1. bare alpha-Al<sub>2</sub>O<sub>3</sub> (0001), surface Al atom (bonded to 3 O, and to C of the adsorbate; 0.5 Å above the adsorbate-free surface's top heavy atom) beside reacted ZnEt2 (split into C2H5Zn (on O) and C2H5 (on Al)), areal coverage of 0.73 per square nanometer: r2SCAN+rVV10 (remark: other products may be lower) minimum Al–O bond length 1.74 Å, longest Al–O bond length 1.83 Å, interatomic distance of the Al-C bond (substrate to adsorbate) 1.97 Å